formula  symmetry  case  method  volume [Å³/atom]
Y$_2$Pt$_3$Pd$_3$  Pmmm  +3% equibiaxial strain in (001)  SevenNet-0 (machine-learned potential)  18
ZrNbP2  P-6m2  at 5 GPa  LDA  16
Cs$_2$MnF$_2$Cl$_4$  I4/mmm  -  r²SCAN  28
Ta6CrOsRu4  Immm  at 1.5 GPa  r²SCAN  15